Simulation summary

r2SCAN+SOC gives a neutral La vacancy (V$_{\mathrm{La}}$) in tetragonal LaAu$_{2}$Ge$_{2}$ in I4/mmm (25-atom cell, from the pure elements) (remark: doubtful: it includes the strain energy of another functional's geometry) a formation enthalpy of 4.39 eV. PBEsol gives a neutral Mn-on-Li antisite (Mn$_{\mathrm{Li}}$) in tetragonal LiMnAs in P4/nmm (24-atom cell, from the pure elements) a formation enthalpy of 1.80 eV. HSE06 gives a neutral Ta-on-Mo antisite (Ta$_{\mathrm{Mo}}$) in triclinic Ta$_{3}$Mo in P-1 (32-atom cell, Ta-rich) (remark: doubtful: it includes the strain energy of another functional's geometry) a formation enthalpy of -0.08 eV. r2SCAN gives a neutral Ba vacancy (V$_{\mathrm{Ba}}$) in tetragonal BaCuBiAs in P4/nmm (32-atom cell, from the pure elements) a formation enthalpy of 4.05 eV. HSE06 gives a neutral Ca vacancy (V$_{\mathrm{Ca}}$) in tetragonal Ca$_{2}$MgGa$_{3}$Al$_{4}$ in P-4m2 (30-atom cell, from the pure elements) (remark: doubtful: it includes the strain energy of another functional's geometry) a formation enthalpy of 2.44 eV. PET-MAD-S 1.6 (machine-learned potential) predicts that a neutral Pd vacancy (V$_{\mathrm{Pd}}$) (site 1 of 4) in tetragonal Nb$_{2}$Pd$_{9}$Bi in P4/mmm (24-atom cell, from the pure elements) has a formation enthalpy of 0.91 eV. PBEsol predicts that a neutral La-on-Mg antisite (La$_{\mathrm{Mg}}$) in tetragonal Mg$_{2}$LaSi$_{2}$ in I4/mmm (25-atom cell, from the pure elements) has a formation enthalpy of 0.91 eV. HSE06 gives a neutral Zr vacancy (5-fold site) in HfZr2Pd4As4 in P1 (33-atom cell, from the pure elements) (remark: doubtful: it includes the strain energy of another functional's geometry) a formation enthalpy of 3.93 eV.